DFT results

## orthorhombic Mn3FeB2 (Fmm2)
HSE12s results
electronic DOS in a window of about ±0.2 eV centered on the Fermi energy: 0.258 states/eV per atom

## cubic Hg4Cd3ZnMg4 (P-43m)
DFT-r2SCAN results
lowest q = 0 optical phonon frequency ν_opt (minus sign if imaginary): 22.97 1/cm